First-principles data

PET-MAD-S 1.6+D3(BJ) (machine-learned potential) predicts that a neutral Hg_Cd center in ordered Cd0.25Hg0.75S0.5Te0.5 (Amm2, No. 38) (32-atom cell, μi = μi(pure element)) has a defect formation energy of 0.9 eV.

DFT-r2SCAN gives a neutral Ba_i center in Ba-Mg-Ag-Zn compound BaMg2Ag4Zn (R-3m, No. 166) (32-atom cell, μi = μi(pure element)) a defect formation energy of 1.7 eV.

PET-OMAD-S (machine-learned potential) predicts that a neutral Nb_Ru center in Zr-Nb-Ru compound ZrNbRu2 (P4/mmm, No. 123) (32-atom cell, μi = μi(pure element)) has a defect formation energy of 0.4 eV.

SevenNet-0+D3(BJ) (machine-learned potential) predicts that a neutral Y_In center (site 1 of 3) in yttrium indium gallium nitride Y3In3Ga2N8 (Pm, No. 6) (32-atom cell, μi = μi(pure element)) has a defect formation energy of -3.1 eV.